First-principles data

Al$_5$Ni$_2$Zr (C2/m) was studied in PBEsol+DMFT, where its largest lasting magnetic moment of any d shell in the paramagnetic regime equals 0.040 μB and its max. d-shell μ$_{inst}$ equals 0.923 μB. Within PBEsol+DMFT, ordered Ta$_{1.5}$Nb$_{0.5}$Ga (Amm2) is found to have a largest lasting magnetic moment of any d shell in the paramagnetic regime of 0.130 μB, a max. d-shell μ$_{inst}$ of 1.730 μB and a quasiparticle mass renormalisation of 1.033. Within PBEsol+DMFT, a thin film exposing the (001) face of trinickel phosphide (~10 Å thick, outermost Ni replaced by Pt) is found to have a largest lasting magnetic moment of any d shell in the paramagnetic regime of 0.046 μB, a max. d-shell μ$_{inst}$ of 0.986 μB and a quasiparticle mass renormalisation of 1.238. Within PBEsol+DMFT, Li substituting for Ge in Cu2Sb-type MnAlGe (P4/nmm) (1 in 8) is found to have a largest lasting magnetic moment of any d shell in the paramagnetic regime of 1.981 μB and a max. d-shell μ$_{inst}$ of 2.591 μB. Within PBEsol+DMFT, a thin film exposing the (110) face of molybdenum dioxide (thickness: approx. 10 Å) is found to have a largest lasting magnetic moment of any d shell in the paramagnetic regime of 0.296 μB, a max. d-shell μ$_{inst}$ of 1.684 μB and a quasiparticle mass renormalisation of 1.249. Within PBEsol+DMFT, the (100) CoSb$_2$Sm surface (P4/nmm) (4.3 Å thick film) is found to have a largest lasting magnetic moment of any d shell in the paramagnetic regime of 0.297 μB, a max. d-shell μ$_{inst}$ of 1.427 μB and a quasiparticle mass renormalisation of 1.335. Within PBEsol+DMFT, Pt$_\text{Ni}$ in Ni$_2$ScTi (P4/mmm) (dopant: Pt, 25%) is found to have a largest lasting magnetic moment of any d shell in the paramagnetic regime of 0.140 μB and a max. d-shell μ$_{inst}$ of 1.620 μB. the (001) trirutile Cr$_2$O$_6$Te surface (4.6 Å thick film) was studied in PBEsol+DMFT, where its largest lasting magnetic moment of any d shell in the paramagnetic regime equals 2.898 μB and its max. d-shell μ$_{inst}$ equals 3.036 μB. Within PBEsol+DMFT, a neutral Mn vacancy in VMnIr2 (P4/mmm) (32-atom cell) (remark: doubtful: the cell, or its vacuum, may be too small for this result) is found to have a largest lasting magnetic moment of any d shell in the paramagnetic regime of 2.765 μB and a max. d-shell μ$_{inst}$ of 3.143 μB. Within PBEsol+DMFT, a thin film exposing the (11$\bar{2}$0) face of CuGaMn (thickness: approx. 8 Å) is found to have a largest lasting magnetic moment of any d shell in the paramagnetic regime of 3.529 μB and a max. d-shell μ$_{inst}$ of 3.673 μB. A 2D sheet of GeTe$_3$Ti was studied in PBEsol+DMFT, where its largest lasting magnetic moment of any d shell in the paramagnetic regime equals 0.560 μB and its max. d-shell μ$_{inst}$ equals 1.606 μB. Within PBEsol+DMFT, Lu$_2$MoN$_6$W (R3) is found to have a largest lasting magnetic moment of any d shell in the paramagnetic regime of 0.000 μB and a max. d-shell μ$_{inst}$ of 1.642 μB. AlFe$_2$Si (Pm$\bar{3}$m) was studied in PBEsol+DMFT, where its largest lasting magnetic moment of any d shell in the paramagnetic regime equals 0.197 μB and its max. d-shell μ$_{inst}$ equals 1.589 μB. The (100) surface of LaCoBC (P4/nmm) (9.3 Å film) was studied in PBEsol+DMFT, where its largest lasting magnetic moment of any d shell in the paramagnetic regime equals 0.754 μB, its max. d-shell μ$_{inst}$ equals 1.520 μB and its quasiparticle mass renormalisation equals 1.781. Cd$_\text{Mg}$ (next to 3 Ag, 4 Au, 6 Mg and 1 Rh) in AgAu$_2$Mg$_4$Rh (R$\bar{3}$m) (site fraction 1/16) was studied in PBEsol+DMFT, where its largest lasting magnetic moment of any d shell in the paramagnetic regime equals 0.054 μB and its max. d-shell μ$_{inst}$ equals 0.941 μB. Within PBEsol+DMFT, Ga$_\text{Si}$ in Mn$_5$Si$_3$ (P6$_3$/mcm) (site fraction 1/12) is found to have a largest lasting magnetic moment of any d shell in the paramagnetic regime of 2.826 μB and a max. d-shell μ$_{inst}$ of 3.175 μB. Within PBEsol+DMFT, SbTi$_3$ (Pm$\bar{3}$m) is found to have a largest lasting magnetic moment of any d shell in the paramagnetic regime of 0.376 μB, a max. d-shell μ$_{inst}$ of 1.699 μB and a quasiparticle mass renormalisation of 1.377. Within PBEsol+DMFT, neutral Zr$_\text{Pd}$ in Co$_4$PdZr (F$\bar{4}$3m) (24-site supercell) is found to have a largest lasting magnetic moment of any d shell in the paramagnetic regime of 0.537 μB and a max. d-shell μ$_{inst}$ of 1.531 μB. Nb substituting for Ti in K2TiFeO6 (P4mm) (1 in 4) was studied in PBEsol+DMFT, where its largest lasting magnetic moment of any d shell in the paramagnetic regime equals 2.667 μB and its max. d-shell μ$_{inst}$ equals 2.986 μB. Within PBEsol+DMFT, Nb$_2$S$_8$WZr (Pmm2) is found to have a largest lasting magnetic moment of any d shell in the paramagnetic regime of 0.347 μB, a max. d-shell μ$_{inst}$ of 1.692 μB and a quasiparticle mass renormalisation of 1.148. N$_4$VW$_3$ (Pmm2) was studied in PBEsol+DMFT, where its largest lasting magnetic moment of any d shell in the paramagnetic regime equals 0.242 μB and its max. d-shell μ$_{inst}$ equals 1.759 μB. Within PBEsol+DMFT, Ag$_2$Al$_3$Ni (P$\bar{6}$m2) is found to have a largest lasting magnetic moment of any d shell in the paramagnetic regime of 0.041 μB and a max. d-shell μ$_{inst}$ of 0.921 μB. C$_\text{B}$ in CuAl2-type diiron boride (site fraction 1/8) was studied in PBEsol+DMFT, where its largest lasting magnetic moment of any d shell in the paramagnetic regime equals 1.097 μB and its max. d-shell μ$_{inst}$ equals 2.046 μB. Neutral Mn$_\text{Sc}$ in MnRuScSi$_2$ (I$\bar{4}$m2) (25-site supercell) was studied in PBEsol+DMFT, where its largest lasting magnetic moment of any d shell in the paramagnetic regime equals 3.823 μB and its max. d-shell μ$_{inst}$ equals 3.926 μB.